First-principles data

Crystal & Space group & Case & Theory & Remark & Result \\
\hline
amorphous Ga-Zn mixed oxide with a molar Ga-to-Zn ratio of 5:1 & - & hydroxyl's O at an O vacancy holding two H (charge +2) & LAK ΔSCF on r²SCAN geometries & a learned potential made the glass; without the cell's charged background, about 0.2 eV higher per unit of positive charge & O 1s ⟨ΔEb⟩ over 8 sites (zero at the mean O binding energy of the film without defects) 1.60 eV; lowest of 8 site-resolved oxygen 1s binding-energy shifts, with the oxygen mean in the defect-free film taken as zero 0.98 eV; Eb(O 1s, highest of 8 sites) − Eb(O 1s, defect-free film mean) 2.25 eV \\
α-cristobalite SiO2(101) with 4.9 Cl per nm² & - & one impact of a neutral 25 eV Ar atom, incident along the normal, aimed at a point 0.1 Å from the highest Si atom, on a line that passes 0.79 Å from Cl 1.9 Å above the top and 0.10 Å from Si at the top, slab at 0 K, at the moment of the greatest force on the projectile & PBEsol on r²SCAN geometries & not checked against measurements; one trajectory, not a mean & E_pot − E_pot(slab at rest, projectile at ∞) 10.03 eV \\
H loss from adsorbed CH3CH2OH to give CH3CHOH* and H* on Mo(110) after preadsorption of 2.3 C5H5 per nm² & - & lateral cell area: 1.75 nm² & harmonic transition-state theory on RPBE//rev-vdW-DF2 & the reactant is unbound in this method, so this means little & log₁₀ of the forward rate constant kf (s⁻¹) at 200 °C 2.9; log₁₀ of the forward rate constant kf (s⁻¹) at 300 °C 4.5; log₁₀ of the forward rate constant kf (s⁻¹) at 400 °C 5.7 \\
CHCHCHCCHCH adsorbed on Rh(100) & - & - & rev-vdW-DF2 & - & shortest C–Rh bond length between adsorbate and surface 1.97 Å; length of the longest C-C bond within the adsorbed species 1.45 Å \\
O vacancy in amorphous In2O3 (in cells of 150 atoms) & - & - & DD-PBE0 & a learned potential made the glass; not checked against measurements & standard deviation across sites of the minimum activation energy for a single vacancy jump, in the +2 charge state 0.32 eV \\
wurtzite gallium mononitride & P6_3mc & Sc-vacancy pair (ScGa–VGa), charge 0, spin 3/2, about Cs symmetry, nucleus: Ga with 4 N at 1.92 to 1.95 Å, 1.92 Å from the atom with the most spin, mean of 2 alike & DD-PBE0 on HSE06 geometries & the isotropic part lacks core polarization & isotropic hf interaction constant a of ⁶⁹Ga -32.3 MHz; Ga-69 dipolar hyperfine constant A_dip (A∥ = A_iso + 2A_dip) -0.36 MHz \\
AlF3 (amorphous) & - & ligand transfer F* + Al(CH3)3 → CH3* + AlF(CH3)2, which hands CH3 to a top Al atom (originally bonded to 5 F), A = 1.39 nm² per surface cell & RPBE//r²SCAN+rVV10 & not checked against measurements; one site of one small amorphous model & energy of the most strongly bound state found relative to the separated reactants -1.38 eV; reaction energy from the most strongly bound state found to the separated products 1.13 eV \\
a single Co adatom at a close-packed step of Ta(110) & - & - & DFT-PBEsol & the same calculation in r2SCAN+rVV10 missed its lab check on metal adatoms; functionals disagree on its spin & adsorption energy of the adatom attached to the step from the lower terrace, free-atom reference (negative = bound) -6.113 eV \\
amorphous In-Ga mixed oxide with a molar In-to-Ga ratio of 1:1 & - & O atom (bonded to 2 In and 1 Ga; 3.13 Å from the defect) at an O vacancy holding one H (charge -1; as H on metal; the missing O was bonded to 2 In and 2 Ga; nearest metals Ga at 2.3 Å, In at 2.3 Å, Ga at 2.5 Å, In at 2.7 Å and Ga at 2.8 Å) & LAK on r²SCAN geometries & such values missed their lab check; a learned potential made the glass; it may ionize in a larger cell; metals trap two of the electrons, and in HSE06 such forms are almost never as stable as charge +1 & ¹⁷O quadrupolar coupling constant C_Q 5.73 MHz \\
anatase TiO2 (I41/amd) with H at 1.56% of the O positions and a dopant density of 9.1 × 10²⁰ /cm³ & - & periodic charge-neutral doping, pristine r2SCAN lattice constants, SOC not included & DFT-r2SCAN & the same calculation in HSE06 missed its lab check & Fermi level with the valence band maximum set to zero 2.937 eV; m*_opt (electrons) 0.941 m_0; bare plasma energy 1.16 eV \\
amorphous multicomponent oxide with In, Ga and Zn cations in a mole ratio of 1:1:2 & - & O atom (bonded to 1 In, 1 Ga and 1 Zn; 3.25 Å from the defect) at an O vacancy holding two H (charge +2; as one H on metal and a hydroxyl; the missing O was bonded to 1 In, 1 Ga and 2 Zn; nearest metals Zn at 2.0 Å, Zn at 2.0 Å, In at 2.2 Å, Ga at 2.4 Å and Zn at 3.4 Å) & DFT-r2SCAN & such values missed their lab check; a learned potential made the glass & ¹⁷O quadrupolar coupling constant C_Q 4.46 MHz; quadrupolar asymmetry 0.63 \\
cubic diamond (carbon) & - & Al-C pair (Al_C–C_i), charge -2, spin 1/2, about Cs symmetry, nucleus: C with 4 C at 1.44 to 1.58 Å, 2.22 Å from the atom with the most spin, mean of 2 alike & DD-PBE0 on HSE06 geometries & - & isotropic ¹³C hyperfine coupling constant 68.4 MHz; ¹³C anisotropic hyperfine parameter b (A∥ = a + 2b) 5.27 MHz; atomic spin population (Voronoi partitioning) 0.040 electrons \\
cubic Sc2O3 & Ia-3 & N on O's site next to Zr on Sc's site, charge 0, C1 symmetry, local vibrational mode: the only one & HSE06 at r²SCAN's lattice & its lab check passed, but had no case like this & wave number within the harmonic approximation 764 cm-1 \\
the gas-phase dissociative ionization e⁻ + AlMe2(dmp) → AlMe(dmp) + CH3⁺ + 2 e⁻ & - & dmp: 3-dimethylaminopropyl & CCSD(T)//ωB97X-D3(BJ) & not checked against measurements & reaction threshold energy from thermochemistry at 0 K 13.46 eV \\
cubic indium monophosphide (InP) & F-43m & phosphorus vacancy in the core of the 90° P-core Shockley partial, Burgers vector 1/6⟨112⟩, line along ⟨110⟩, glide plane (111), core structure: glide set, with the double-period reconstruction, one defect per 16.7 Å of line & DFT-r2SCAN & not checked against measurements; includes the potential of a charged line, which depends on the cell; a neighbour fills the vacancy at the core or in the bulk & -1/-2 charge-state transition energy at the dislocation core, referenced to the bulk valence band edge 0.96 eV \\
interstitial O near the interface of SiO2 on 4H-SiC(1-100) & - & 0.1 Å into the amorphous SiO2 from interface 2, bonded to 3 Si at charge +2, bonded to 2 Si at charge -2, Fermi level at the VBM of 4H-SiC, against O2 molecules & DFT-r2SCAN & one site in one model; its rebonding leaves an atom further out short of a bond; not checked against measurements & ΔHf (q = -1) 1.38 eV \\
shorted capacitor of polar (Pca21) Hf0.5Zr0.5O2 (001) on Ti-ended TiN(111) and under Al(111) & - & 8 cation planes thick, ordered alloy, rock-salt TiN and fcc Al strained to fit the film, abrupt single-domain model, polarization counted from cubic fluorite & LDA on r²SCAN+rVV10 geometries & not checked against measurements; the top electrode is strained by up to 6.9%; an electrode reconstructed; such voltages were far off in lab checks, mostly with the wrong sign & built-in voltage (ΦBn,top − ΦBn,bottom)/q at D = 0 0.68 V \\
one Cd atom on a free-standing graphene membrane with a F-terminated nanopore made by removing one six-membered ring, with 6 rim atoms bearing one F each & - & transition state for permeation through the layer & r²SCAN+rVV10 & - & absolute out-of-plane displacement from the sheet mid-plane 0.36 Å; Bader charge of Cd 1.18 e; Hirshfeld atomic spin moment, Cd 0.00 μB; total spin moment of the cell 0.0 μB; nearest-neighbor Cd–C distance 2.10 Å; energy penalty for distorting the sheet 4.46 eV \\
amorphous In-Zn mixed oxide with a molar In-to-Zn ratio of 1:2 & - & O atom (of a hydroxyl; neighbours In at 2.17 Å (which has 6 O), In at 2.18 Å (6 O), Zn at 2.19 Å (4 O); H at 0.970 Å; 0.97 Å from the defect) at an O vacancy holding two H (charge +2; as one H on metal and a hydroxyl; the missing O was bonded to 1 In and 3 Zn; nearest metals Zn at 1.7 Å, In at 1.9 Å, Zn at 2.2 Å, Zn at 2.7 Å and In at 3.3 Å) & DFT-r2SCAN & not checked against measurements; a learned potential made the glass; without the cell's charged background, about 0.2 eV higher per unit of positive charge; with the core hole its sign may differ & O 1s binding energy shift without final-state effects, relative to the O average in the defect-free film 1.12 eV; defect-induced initial-state shift in the O 1s binding energy of the same atom 1.83 eV \\
the aqueous cleavage of the Sn-O bond of Sn(OH)3-OSn(OH)3 (a cluster model of SnO2) by F⁻ & - & 3 further explicit waters, etchant at 1 mol/L, a path on which the metal first binds the new group & r²SCAN-D4/SMD//B3LYP-D4 & this method missed its lab check; includes the metal's uptake of water; the metal may hold too few waters; forms with a further bridge, which can be much lower, were left out & activation free energy ΔG‡ from the isolated reactants to TS1 at 25 °C (H transfer with formation of the Sn-F bond) -75.9 kJ/mol; relative free energy of the pre-cleavage intermediate carrying a new non-aqua ligand on the metal (25 °C, sum of isolated reactants set to zero) -134.2 kJ/mol; Gibbs free energy of TS2 (Sn–O bond cleavage) relative to the separated reactants at 25 °C -85.5 kJ/mol \\
4H-carborundum & - & B-F pair (BSi–FC), 4H polytype, charge +1, spin 1/2, on the hexagonal site of Si and the quasi-cubic site of C, about C1 symmetry, nucleus: Si with 1 F at 1.83 Å and 3 C at 1.83 to 1.85 Å, 3.47 Å from the atom with the most spin & DD-PBE0 on HSE06 geometries & this charge is never the stable one & atomic spin population (Voronoi partitioning) 0.037 electrons \\
amorphous In-Ga oxide (In:Ga = 2:1) & - & Ga atom (bonded to 5 O; 3.97 Å from the defect) at an O vacancy holding one H (charge +1; as H on metal; the missing O was bonded to 2 In and 2 Ga; nearest metals Ga at 1.8 Å, In at 2.2 Å, Ga at 2.3 Å, In at 2.4 Å and Ga at 3.4 Å) & DFT-r2SCAN & not checked against measurements; a learned potential made the glass; the structure isn't a minimum in HSE06; without the cell's charged background, about 0.2 eV higher per unit of positive charge; with the core hole its sign may differ & Ga 1s binding energy shift without final-state effects, relative to the Ga average in the defect-free film -0.17 eV; defect-induced initial-state shift in the Ga 1s binding energy of the same atom -0.04 eV \\
H substituting for one Ir atom 2.2 Å beneath the stepped Ir(211) surface & - & side-of-vacancy site for H, vacancy formation energy included & rev-vdW-DF2 & metastable, as the impurity lies lower away from the site & z(H) − z(top atoms of clean surface) -3.36 Å; off-site displacement of H 1.19 Å; H–Ir NN distance 1.81 Å; Bader charge on H -0.04 e; maximum host-atom displacement Δr_max 0.17 Å \\
amorphous Ga-Zn mixed oxide with a molar Ga-to-Zn ratio of 2:1 & - & O atom (bonded to 2 Ga and 1 Zn; 2.75 Å from the defect) (the lower in shift of 2 such) at an O vacancy (charge 0; the missing O was bonded to 3 Ga; nearest metals Ga at 1.4 Å, Ga at 1.6 Å, Ga at 2.0 Å, Zn at 3.4 Å and Ga at 3.5 Å) & DFT-r2SCAN & not checked against measurements; a learned potential made the glass; with the core hole its sign may differ & O 1s binding energy shift without final-state effects, relative to the O average in the defect-free film -0.42 eV; defect-induced initial-state shift in the O 1s binding energy of the same atom -0.13 eV \\
hexagonal rhenium (Re) & P6_3/mmc & freestanding [0001]-oriented nanowire, 1.25 nm in diameter,, 37 atoms per unit cell, T = 300 K, transport along the wire axis & DFT-r2SCAN & not checked against measurements & ballistic quantum conductance at ΔEF = -0.2 eV 13.1 G₀; ballistic quantum conductance at ΔEF = -0.1 eV 14.2 G₀; ballistic quantum conductance at ΔEF = +0.1 eV 9.94 G₀; ballistic quantum conductance at ΔEF = +0.2 eV 10.4 G₀ \\
an extra C atom in amorphous WN & - & mean over cells & DFT-r2SCAN & not checked against measurements; a most stable site has a host atom moved to another place, and a lower one may have been missed; a lower path may have been missed; a cell of the glass isn't fully settled; the settled glass's own saddles weren't calculated, which makes the barrier unsure; an unconverged hop may be higher; a learned potential made the glass & ZPE correction to the diffusion activation energy -0.03 eV \\
a-InGaZnO4 (cooling rate 3 K/ps) & - & Zn atom (bonded to 5 O; 3.57 Å from the defect) at interstitial H (charge +1; as a hydroxyl; nearest metals Ga at 2.4 Å, Zn at 2.5 Å, In at 2.9 Å, Zn at 3.0 Å and Ga at 3.3 Å) & DFT-r2SCAN & such values missed their lab check; a learned potential made the glass; the sign means little, as η is near 1 & QCC C_Q for Zn-67 18.6 MHz; quadrupolar asymmetry 0.97 \\
cubic MgZn3Se4 & P-43m & Ni atom occupying a Mg lattice site (NiMg), ordered alloy & r²SCAN with HSE06 band edges & this method missed its lab check & upper limit of the stable charge-state range 1 e; lowest stable charge state -1 e \\
the reaction Ru(cymene)(chd)* → Ru(chd)* + cymene* on Ru(10-15) precovered with 0.6 cymene per nm² & - & 1.69 nm² cell, chd: 1,3-cyclohexadiene, cymene: p-cymene & harmonic transition-state theory on optB88-vdW//rev-vdW-DF2 & the same calculation in rev-vdW-DF2 missed its lab check on clean surfaces' barriers; an adsorbate's ring lies on the surface, and has nearly left its metal; it may split as it lands; the barrier may be far too high, as the path may not begin at the reactant's lowest pose; the search may have missed a lower arrangement of the layer; may be too fast, as any rise to the separated fragments isn't counted & log₁₀ of the forward rate constant kf (s⁻¹) at 200 °C 5.2; log₁₀ of the forward rate constant kf (s⁻¹) at 300 °C 6.5; log₁₀ of the forward rate constant kf (s⁻¹) at 400 °C 7.4 \\
amorphous In-Ga-Zn oxide (In:Ga:Zn = 1:2:1) & - & O atom (bonded to 2 Ga and 1 Zn; 3.23 Å from the defect) at an O vacancy (charge +2; the missing O was bonded to 2 Ga and 1 Zn; nearest metals Ga at 2.5 Å, Zn at 2.7 Å, Ga at 2.7 Å, Ga at 2.9 Å and Ga at 3.1 Å) & LAK on r²SCAN geometries & such values missed their lab check; a learned potential made the glass & ¹⁷O quadrupolar coupling constant C_Q 5.14 MHz \\
gaseous TiCl3 & - & name: titanium trichloride & binary-encounter-Bethe (BEB) theory on G0W0 levels//ωB97X-D3(BJ) & not checked against measurements & σ_max (total electron-impact ionization) 13.5 Å²; electron energy at the ionization cross section maximum 70 eV \\
surface reaction Si2H6* → SiH3SiH2* + H* on CsCl-type RuSi (110), Ru/Si-terminated, carrying 14.4 Si per nm² beforehand & - & lateral cell area: 0.97 nm² & harmonic transition-state theory on rev-vdW-DF2 & this method missed its lab check on clean surfaces' barriers; the surface itself rearranges & base-10 logarithm of the per-site reverse rate constant in s⁻¹ at 300 °C and unit coverages 3.3 \\